{"formula": "reaction Cu(acac)2(g) + 3/2 [AlCl3]2(g) + 5/2 H2(g) → CuAl(s) + 2 Al(acac)Cl2(g) + 5 HCl(g)", "case": "acac: acetylacetonate", "xc": "ωB97M(2) with measured sublimation enthalpies and rev-vdW-DF2's formation energy of the solid", "remark": "the same calculation in ωB97M-V missed its lab check", "heat of reaction at 298 K (ΔH) [eV]": 0.98}
{"formula": "reaction 13 Al(CH3CH(CH2)CH3)3(g) + 2 IrF6(g) → Ir2Al9(s) + 4 AlF3(g) + 39 CH3C(CH2)CH3(g) + 39/2 H2(g)", "xc": "ωB97M(2) with measured sublimation enthalpies and rev-vdW-DF2's formation energy of the solid", "remark": "the same calculation in ωB97M-V missed its lab check", "heat of reaction at 298 K (ΔH) [eV]": -8.39}
{"formula": "reaction Sc(N(CH3)2)3(g) + SiH3CH3(g) → ScSi(s) + 3 CH3NCH2(g) + 5/2 H2(g) + CH4(g)", "xc": "CCSD(T) with measured sublimation enthalpies and rev-vdW-DF2's formation energy of the solid", "heat of reaction at 298 K (ΔH) [eV]": 2.00}
{"formula": "reaction Ru(acac)2(CO)2(g) + 2 BH3(g) → Ru(s) + 2 BH2OC(CH3)(CHC(CH3)(O))(g) + 1/3 CHCCHCO(g) + 2/3 HCHO(g) + 1/2 O2(g)", "case": "acac: acetylacetonate", "xc": "ωB97M-V with measured sublimation enthalpies", "remark": "this method missed its lab check", "heat of reaction at 298 K (ΔH) [eV]": -0.64}
{"formula": "WBr5(g) + 5 Zn(C2H5)2(g) → W(s) + 5 Zn(C2H5)Br(g) + 5 C2H4(g) + 5/2 H2(g)", "xc": "ωB97M(2) with measured sublimation enthalpies", "remark": "the same calculation in ωB97M-V missed its lab check", "heat of reaction at 298 K (ΔH) [eV]": -1.32}
{"formula": "reaction Ti(CH3)Cl3(g) + Si2H6(g) → TiSi2(s) + H2(g) + CH4(g) + 3 HCl(g)", "xc": "ωB97M-V with measured sublimation enthalpies and rev-vdW-DF2's formation energy of the solid", "remark": "this method missed its lab check", "heat of reaction at 298 K (ΔH) [eV]": -0.09}
{"formula": "deposition reaction MoF6 + 2 SiCl4 + 7 H2 → MoSi2 + 8 HCl + 6 HF (solid MoSi2, all other species gaseous)", "xc": "CCSD(T) with measured sublimation enthalpies and rev-vdW-DF2's formation energy of the solid", "heat of reaction at 298 K (ΔH) [eV]": 3.23}
{"formula": "reaction 1/2 [RuCl2(CO)3]2(g) + 5/3 Al(C2H5)3(g) → RuAl(s) + 2/3 AlCl3(g) + 5 C2H4(g) + 3 CO(g) + 5/2 H2(g)", "xc": "ωB97M-V with measured sublimation enthalpies and rev-vdW-DF2's formation energy of the solid", "remark": "this method missed its lab check", "heat of reaction at 298 K (ΔH) [eV]": 2.63}
{"formula": "reaction Co(CH2CHCH2)(CO)3(g) + 3/2 HCHO(g) → Co(s) + 3/2 C2H2(g) + 9/2 CO(g) + 5/2 H2(g)", "xc": "ωB97M(2) with measured sublimation enthalpies", "remark": "the same calculation in ωB97M-V missed its lab check", "heat of reaction at 298 K (ΔH) [eV]": 6.79}
{"formula": "the reaction 6 Al(C2H5)3(g) + 1/2 [ScI3]2(g) → Al3Sc(s) + 3 Al(C2H5)2I(g) + 6 C2H4(g) + 6 C2H6(g)", "xc": "ωB97M(2) with measured sublimation enthalpies and rev-vdW-DF2's formation energy of the solid", "remark": "the same calculation in ωB97M-V missed its lab check", "heat of reaction at 298 K (ΔH) [eV]": 0.57}
{"formula": "reaction 4 TiCpCl3(g) + 30 H2(g) → Ti(s) + 3 TiCl4(g) + 20 CH4(g)", "xc": "ωB97M-V with measured sublimation enthalpies", "remark": "this method missed its lab check", "heat of reaction at 298 K (ΔH) [eV]": -17.22}
{"formula": "reaction Ni(tmeda)Cl2(g) + 1/2 N2H4(g) → Ni(s) + tmeda(g) + 1/2 N2(g) + 2 HCl(g)", "case": "tmeda: tetramethylethylenediamine", "xc": "ωB97M(2) with measured sublimation enthalpies", "remark": "the same calculation in ωB97M-V missed its lab check", "heat of reaction at 298 K (ΔH) [eV]": 0.98}
{"formula": "reaction Ni(CH2CHCH2)Cp(g) + 5 AlH3(N(CH3)3)(g) → NiAl3(s) + AlH2(CH2CHCH2)(g) + AlCp(g) + 5 N(CH3)3(g) + 13/2 H2(g)", "xc": "ωB97M-V with measured sublimation enthalpies and rev-vdW-DF2's formation energy of the solid", "remark": "this method missed its lab check", "heat of reaction at 298 K (ΔH) [eV]": -0.65}
{"formula": "reaction Ni(iPr-dad)2(g) + Al(CH3CH(CH2)CH3)3(g) → NiAl(s) + 2 iPr-dad(g) + 3 CH3C(CH2)CH3(g) + 3/2 H2(g)", "case": "iPr-dad: 1,4-diisopropyl-1,4-diazabutadiene", "xc": "ωB97M(2) with measured sublimation enthalpies and rev-vdW-DF2's formation energy of the solid", "remark": "the same calculation in ωB97M-V missed its lab check", "heat of reaction at 298 K (ΔH) [eV]": 1.29}
{"formula": "reaction Mo(CH2CHCH2)Cp(CO)2(g) + 7 O2(g) → Mo(s) + 6 CO2(g) + 4 CO(g) + 5 H2(g)", "xc": "CCSD(T) with measured sublimation enthalpies", "heat of reaction at 298 K (ΔH) [eV]": -27.49}
{"formula": "the reaction 5 MoCl5(g) + 34/3 SiH3CH3(g) → Mo5Si3(s) + 25/3 SiCl3CH3(g) + 31/2 H2(g) + 3 CH4(g)", "xc": "ωB97M-V with measured sublimation enthalpies and rev-vdW-DF2's formation energy of the solid", "remark": "this method missed its lab check", "heat of reaction at 298 K (ΔH) [eV]": -31.97}